tetragonal Be8CrGe3Si4P16 [I-4] was studied in r²SCAN, where its ρ_calc equals 2.89 g cm⁻³, its decomposition energy (negative if stable) equals 47 meV atom⁻¹ and its cohesive energy equals 4.07 eV/atom.
orthorhombic FeRe2Si [Imm2] was studied in r²SCAN, where its ρ_calc equals 14.70 g cm⁻³, its cohesive energy equals 6.21 eV/atom and its DOS(E_F) equals 0.57 per eV per atom.
Within r²SCAN+rVV10, orthorhombic Mn5B6 [Cmmm] is found to have a ρ_calc of 6.28 g cm⁻³, a decomposition energy (negative if stable) of 19 meV atom⁻¹, a cohesive energy of 5.45 eV/atom and a DOS(E_F) of 0.29 per eV per atom.
Within r²SCAN, LuNiP [P63/mmc] is found to have a ρ_calc of 9.19 g cm⁻³, a decomposition energy (negative if stable) of -70 meV atom⁻¹, a cohesive energy of 5.40 eV/atom and a DOS(E_F) of 0.39 per eV per atom.
Within r²SCAN, Zr4BN3 [C2/m] (no spin) is found to have a ρ_calc of 6.84 g cm⁻³, a cohesive energy of 7.06 eV/atom and a DOS(E_F) of 0.263 per eV per atom.
Within r²SCAN, monoclinic MoBe7Cd16O24 [Pm] is found to have a ρ_calc of 6.45 g cm⁻³, a decomposition energy (negative if stable) of 139 meV atom⁻¹, a cohesive energy of 4.10 eV/atom and a DOS(E_F) of 0.05 per eV per atom.
trigonal AlGeSe3 [P-31m] was studied in r²SCAN+rVV10, where its ρ_calc equals 4.75 g cm⁻³, its decomposition energy (negative if stable) equals 12 meV atom⁻¹ and its cohesive energy equals 3.80 eV/atom.
Within r²SCAN, tetragonal Ga24Nb7Ti [P4/mmm] is found to have a ρ_calc of 7.87 g cm⁻³, a decomposition energy (negative if stable) of -2 meV atom⁻¹, a cohesive energy of 4.04 eV/atom and a DOS(E_F) of 0.17 per eV per atom.
Within r²SCAN, CrB-type ScSi [Cmcm] is found to have a ρ_calc of 3.36 g cm⁻³, a decomposition energy (negative if stable) of -79 meV atom⁻¹, a cohesive energy of 5.21 eV/atom and a DOS(E_F) of 0.49 per eV per atom. As measured, it has a density of 3.36 g/cm³ (CrB type).
Within r²SCAN, tetragonal AlSc7Ag8Ba16O32 [I4/mmm] is found to have a ρ_calc of 5.78 g cm⁻³, a decomposition energy (negative if stable) of 10 meV atom⁻¹ and a cohesive energy of 5.46 eV/atom.
Within r²SCAN+rVV10, monoclinic HgAg2GeTeS3 [Cm] is found to have a ρ_calc of 6.06 g cm⁻³, a decomposition energy (negative if stable) of 41 meV atom⁻¹ and a cohesive energy of 3.08 eV/atom.
tetragonal Ba24Ge7SiO40 [I-4m2] was studied in r²SCANh, where its ρ_calc equals 6.02 g cm⁻³ and its decomposition energy (negative if stable) equals 2 meV atom⁻¹.
Within r²SCAN, BaPdTeO6 [P312] is found to have a ρ_calc of 5.63 g cm⁻³, a decomposition energy (negative if stable) of -63 meV atom⁻¹ and a cohesive energy of 4.34 eV/atom.
Within r²SCAN, β-MoB2 is found to have a ρ_calc of 7.14 g cm⁻³, a decomposition energy (negative if stable) of -51 meV atom⁻¹, a cohesive energy of 6.45 eV/atom and a DOS(E_F) of 0.30 per eV per atom. In experiments on it, the density is 7.12 g/cm³ (rhomb). In experiments on MoB2 (hexagonal, P6/mmm), the cohesive energy is 6.55 eV per atom (atomization energy from thermochemical data at 298 K).
Gd2LuNi9 [R3m] was studied in r²SCAN, where its ρ_calc equals 10.06 g cm⁻³, its decomposition energy (negative if stable) equals 9 meV atom⁻¹, its cohesive energy equals 4.87 eV/atom and its DOS(E_F) equals 0.72 per eV per atom.
monoclinic AlNaTe3 [P21/c] was studied in r²SCAN+rVV10, where its ρ_calc equals 4.27 g cm⁻³, its decomposition energy (negative if stable) equals 67 meV atom⁻¹ and its cohesive energy equals 3.07 eV/atom.